Calculated properties

anatase TiO2 with 1 Be for Ti and 2 Sb for Ti in 8 formula units, lowest arrangement found, stress-free, space group P1 by r²SCAN+rVV10 (remark: not checked against measurements) → Sb-site ECoN 5.9, maximum atomic displacement of Sb relative to its ideal position 0.08 Å, average distance from Be to its bonded neighbors 1.572 Å, smallest nearest-neighbor distance around Be 1.549 Å, Be-site ECoN 3, maximum atomic displacement of Be relative to its ideal position 0.88 Å